monoclinic Ag1 Ca4 Ir1 [C2/c, #15] was studied in r2SCAN, where its plasma frequency equals 2.83 eV, its root mean square (RMS) electron velocity on the Fermi surface equals 4.07 ×10⁵ m/s, its ρ0λ product equals 26.5 ×10⁻¹⁶ Ω m², its minimum unscreened plasma frequency equals 2.52 eV, its Drude plasma energy (maximum over directions) equals 3.33 eV and its ρλ along the most favorable axis equals 19.4 ×10⁻¹⁶ Ω m².
WFe4Ir [F-43m] was studied in r2SCAN, where its absorptive part of the interband relative permittivity at 3 eV equals 20 and its absorptive part of the interband relative permittivity at 5 eV equals 15.
rhombohedral Fe1 O24 P6 Sb2 Ti3 [R3, #146] was studied in r²SCAN+U, where its mean atomic volume equals 13 Å³/atom.
Zr4Mn7Ge6 [Im-3m] was studied in r2SCAN, where its formation energy equals -0.5 eV per atom.